formula, symmetry, theory, heat of formation [eV/atom]
HfRe₂N₆, No. 12, r2SCAN+rVV10, -0.4
Cs₅AuSe₂, No. 140, r2SCAN+rVV10, -1.1
Ni3GaSi5, Imm2, DFT (PBEsol), -0.5
MgBeSi2P4, Pc, HSEsol, -0.4
TaMoSe, P4/nmm, rev-vdW-DF2, -0.3
Y₁₇Zr₂₀N₄₀, No. 166, DFT (PBEsol), -1.8
Pt₃In₂, No. 62, DFT (r2SCAN), -0.5
Y₃AmGe₃, No. 161, DFT (r2SCAN), -0.9
PdSi₄Se₈, No. 81, r2SCAN+rVV10, -0.4
HfInB, C2/m, r2SCAN+rVV10, -0.6
TaNi₅Be₂, No. 129, DFT (r2SCAN), -0.4
LuNi₂Al₃, No. 191, DFT (r2SCAN), -0.6
Sc2WO6, P212121, DFT (r2SCAN), -3.2
NiRhO₃, No. 161, DFT (r2SCAN), -1.0
RbCu₅Au₄Ge₄, No. 140, DFT (PBEsol), 0.0
Ba2PdPb, P21/m, DFT (PBEsol), -0.5